| crystal | functional | remark | result | observed |
|---|---|---|---|---|
| filled skutterudite Fe4CaSb12 | r2SCAN+D3 | - | lattice parameter a 9.133 Å | a = 9.171 Å (skutterudite) |
| chalcopyrite SnZnP2 | RPBE | the highest of several in any direction | ωLO(Γ) 333 cm^-1 | - |